An O atom (bonded to 1 Ga and 3 Zn; to 2 Ga and 3 Zn without the defect; 2.33 Å from the defect) at an O vacancy holding one H (charge +1; as H on metal; the missing O was bonded to 2 Ga and 2 Zn; nearest metals Zn at 1.9 Å, Ga at 1.9 Å, Zn at 2.4 Å, Ga at 2.4 Å and Zn at 3.4 Å) in non-crystalline Ga-Zn oxide of metal composition Ga:Zn = 2:1 was studied in r²SCAN (remark: not checked against measurements; a learned potential made the glass; without the cell's charged background, about 0.2 eV higher per unit of positive charge; with the core hole its sign may differ), where its initial-state O 1s core-level shift (CLS) from the mean O binding energy in the defect-free film equals 0.56 eV and its O 1s binding energy shift without final-state effects, relative to the same atom in the absence of the defect equals 0.40 eV. Within r²SCAN, an O atom (neighbours In at 2.01 Å (which has 6 O), In at 2.10 Å (5 O), In at 2.14 Å (6 O)) in amorphous form of In2O3 (defect-free, quenched sample 5) (remark: not checked against measurements; a learned potential made the glass) is found to have an initial-state O 1s core-level shift (CLS) from the mean O binding energy in the defect-free film of -0.23 eV. An O atom (of a hydroxyl; neighbours Zn at 1.94 Å (which has 5 O), In at 2.05 Å (6 O), In at 2.52 Å (6 O); H at 1.004 Å; 1.0 Å from the defect) at interstitial H (charge -1; as a hydroxyl; nearest metals Ga at 2.3 Å, Zn at 2.5 Å, In at 2.6 Å, Ga at 3.1 Å and In at 3.1 Å) in amorphous oxide with a metal composition of In:Ga:Zn = 2:3:1 was studied in r²SCAN (remark: not checked against measurements; a learned potential made the glass; metals trap two of the electrons, and in HSE06 such forms are almost never as stable as charge +1; includes a lasting rearrangement of the glass; without the cell's charged background, about 0.2 eV higher per unit of positive charge; with the core hole its sign may differ), where its initial-state O 1s core-level shift (CLS) from the mean O binding energy in the defect-free film equals 0.64 eV and its O 1s binding energy shift without final-state effects, relative to the same atom in the absence of the defect equals 0.52 eV. Within r²SCAN, an O atom (bonded to 3 In; 3.03 Å from the defect) at an O vacancy (charge +2; the missing O was bonded to 2 In and 1 Zn; nearest metals In at 2.1 Å, Zn at 2.4 Å, In at 3.0 Å, Zn at 3.0 Å and In at 3.2 Å) in non-crystalline In-Zn oxide of metal composition In:Zn = 2:1 (remark: not checked against measurements; a learned potential made the glass; includes a lasting rearrangement of the glass; without the cell's charged background, about 0.2 eV higher per unit of positive charge; with the core hole its sign may differ) is found to have an initial-state O 1s core-level shift (CLS) from the mean O binding energy in the defect-free film of -0.19 eV and an O 1s binding energy shift without final-state effects, relative to the same atom in the absence of the defect of 0.12 eV. Within r²SCAN, an O atom (bonded to 3 Ga; 3.19 Å from the defect) at interstitial H (charge +1; as a hydroxyl; nearest metals Ga at 2.4 Å, Ga at 2.5 Å, Ga at 2.7 Å, Ga at 3.0 Å and Ga at 3.5 Å) in amorphous Ga2O3 (remark: not checked against measurements; a learned potential made the glass; includes a lasting rearrangement of the glass; without the cell's charged background, about 0.2 eV higher per unit of positive charge; with the core hole its sign may differ) is found to have an initial-state O 1s core-level shift (CLS) from the mean O binding energy in the defect-free film of -0.04 eV and an O 1s binding energy shift without final-state effects, relative to the same atom in the absence of the defect of -0.40 eV. Within r²SCAN, an O atom (neighbours In at 2.04 Å (which has 6 O), In at 2.07 Å (5 O), In at 2.12 Å (6 O); 2.58 Å from the defect) at an O vacancy (charge 0; the missing O was bonded to 3 In and 1 Ga; nearest metals Ga at 1.6 Å, In at 2.0 Å, In at 2.6 Å, In at 2.6 Å and In at 3.6 Å) in amorphous oxide with a metal composition of In:Ga:Zn = 3:2:1 (remark: not checked against measurements; a learned potential made the glass; with the core hole its sign may differ) is found to have an initial-state O 1s core-level shift (CLS) from the mean O binding energy in the defect-free film of -0.05 eV and an O 1s binding energy shift without final-state effects, relative to the same atom in the absence of the defect of 0.40 eV. An O atom (bonded to 1 In and 2 Ga; 2.72 Å from the defect) at interstitial H (charge -1; as H on metal; nearest metals Ga at 1.6 Å, In at 2.6 Å, Ga at 2.7 Å, Zn at 2.7 Å and Ga at 2.8 Å) in amorphous oxide with a metal composition of In:Ga:Zn = 2:1:1 was studied in r²SCAN (remark: not checked against measurements; a learned potential made the glass; usually not the lowest form at this charge; without the cell's charged background, about 0.2 eV higher per unit of positive charge; with the core hole its sign may differ), where its initial-state O 1s core-level shift (CLS) from the mean O binding energy in the defect-free film equals -0.15 eV and its O 1s binding energy shift without final-state effects, relative to the same atom in the absence of the defect equals -0.11 eV. An O atom (bonded to 4 In; 3.36 Å from the defect) at interstitial H (charge -1; as H on metal; nearest metals Zn at 1.7 Å, In at 1.9 Å, Zn at 2.2 Å, In at 2.5 Å and Zn at 2.9 Å) in non-crystalline In-Zn oxide of metal composition In:Zn = 1:3 was studied in r²SCAN (remark: not checked against measurements; a learned potential made the glass; usually not the lowest form at this charge; without the cell's charged background, about 0.2 eV higher per unit of positive charge; with the core hole its sign may differ), where its initial-state O 1s core-level shift (CLS) from the mean O binding energy in the defect-free film equals 0.00 eV and its O 1s binding energy shift without final-state effects, relative to the same atom in the absence of the defect equals 0.00 eV.